Calculated properties

Within DFT (r2SCAN), paratellurite (tellurium dioxide) (+2.4% strain along [100], no Poisson relaxation) is found to have a static k value of 21.5. Experiment gives unstrained TeO2 (paratellurite, P41212) a static permittivity of 23.44 (single crystal, 300 K).
orthorhombic perovskite lanthanum gallate (-1.5% (001) biaxial strain) was studied in DFT (PBEsol), where its static k value equals 26.2. Experiment gives unstrained LaGaO3 (orthorhombic, Pnma) a static permittivity of 25 (at 1 MHz).